Calculated properties

hexagonal Ba$_{3}$SrNb$_{2}$O$_{9}$ (space group P6$_{3}$/mmc); WC; theoretical band gap: 3.27 eV
hexagonal Nb$_{3}$Co$_{3}$Ge$_{2}$Si (space group P$\bar{6}$2m); r2SCAN; density of states within about 0.2 eV of the Fermi level: 0.647 states/eV per atom; spin polarisation near the Fermi level: 13.10 %; largest spin moment on one atom: 0.761 μB